Computed values

PdAu3In3Sn3 in P3m1; r2SCAN; maximum ρλ over the transport axes: 32.0 ×10⁻¹⁶ Ω m²
YPd6Cu5 in Cmmm; r2SCAN; maximum ρλ over the transport axes: 21.6 ×10⁻¹⁶ Ω m²
Ni3Co3S8 in R-3m; r2SCAN; maximum ρλ over the transport axes: 19.7 ×10⁻¹⁶ Ω m²
SrCa₂Zn₂Si₂ in R-3m; r2SCAN+rVV10; maximum ρλ over the transport axes: 78.1 ×10⁻¹⁶ Ω m²
PdPt₆Cu in P4/mmm; r2SCAN; maximum ρλ over the transport axes: 8.24 ×10⁻¹⁶ Ω m²
Sr₂Au₃ZnAl₄ in P-4m2; r2SCAN; maximum ρλ over the transport axes: 26.9 ×10⁻¹⁶ Ω m²
BaNiS₂ in P4/nmm; r2SCAN; maximum ρλ over the transport axes: 123 ×10⁻¹⁶ Ω m²
La₂VAgN in P4/mmm; r2SCAN; maximum ρλ over the transport axes: 18.7 ×10⁻¹⁶ Ω m²; degree of spin polarization of the current: 8 %